Within TASK, P≡O3 in place of •Si≡O3 near the {0001} 4H-SiC–SiO2 interface (4.6 Å into the amorphous SiO2 from interface 1, the Si face (0001) of 4H-SiC against SiO2) (remark: one site in one model; shallow levels aren't counted) is found to have a most stable charge state from the VBM to the CBM of 4H-SiC of 0.00 e.